At the r2SCAN+SOC level, boron replacing carbon (next to 4 Si) in ordered Ge1.5Si5.5C (P1) (on 1 of 4 sublattice sites) (remark: doubtful: it includes the strain energy of another functional's geometry) shows a substitutional energy of -0.9 eV.
According to MACE-MPA-0 (machine-learned potential), Hf5MoCu2 (Fmmm) (remark: doubtful: it relaxed to a cell whose proportions differ from the given one's by over 8%) has a volume per atom of 19 Å3/atom.
At the BLYP level, Mn substituting for Bi in Au6GeBi2 (P-3) (1 in 6) (remark: doubtful: it includes the strain energy of another functional's geometry) shows a substitutional energy of 0.0 eV.
At the r2SCAN+rVV10 level, aluminum replacing germanium (next to 1 S) in ordered GeS0.5Te0.5 (Pmc21) (on 1 of 16 sublattice sites) shows a length of lattice vector a of 3.869 angstrom, a lattice constant b of 4.529 angstrom, a unit-cell parameter c of 11.23 angstrom, a mean shortest interatomic distance from the doping site of 2.274 angstrom and a relative change in volume per atom of -0.877 %.